First-principles data

formula; space group; case; experiment; functional; remark; result
InK2SbI6; R3; -; -; PET-OMAD-S (machine-learned potential); -; frequency of the lowest Γ-point optical mode (negative values denote imaginary frequencies) 17.66 cm⁻¹
Ca3Ag2AsP3; Cm; -; -; PET-OMAD-S (machine-learned potential); -; frequency of the lowest Γ-point optical mode (negative values denote imaginary frequencies) 79.59 cm⁻¹
Ni2Sn3; P-3m1; -; -; PET-OMat-S (machine-learned potential); -; frequency of the lowest Γ-point optical mode (negative values denote imaginary frequencies) 64.32 cm⁻¹
C24H12B2N4S4; P-1; at a pressure of 0.5 GPa; -; HSE06+D3(BJ); -; frequency of the lowest Γ-point optical mode (negative values denote imaginary frequencies) 38.59 cm⁻¹
Hg5CdS5Se; P3m1; -; -; PBEsol; -; frequency of the lowest Γ-point optical mode (negative values denote imaginary frequencies) 17.87 cm⁻¹
WLiRbO4; P31c; -; -; PET-MAD-S 1.6 (machine-learned potential); -; frequency of the lowest Γ-point optical mode (negative values denote imaginary frequencies) -32.84 cm⁻¹
Mg2SiO4; P-3m1; -; "Mg2SiO4 (forsterite, Pnma): size of the birefringence 0.035 (at 589 nm, gamma minus alpha); Mg2SiO4 (orthorhombic, Pnma): refractive index 1.65 (at 589 nm)"; PBEsol; -; "frequency of the lowest Γ-point optical mode (negative values denote imaginary frequencies) 145.3 cm⁻¹; mean high-frequency relative permittivity 2.856; zero-frequency electronic refractive index (directional average) 1.690; birefringence (n_e − n_o) 0.026"
NiPdCo2Fe6; P4mm; -; -; EAM (force field); doubtful: it relaxed to a cell whose proportions differ from the given one's by over 8%; frequency of the lowest Γ-point optical mode (negative values denote imaginary frequencies) 79.07 cm⁻¹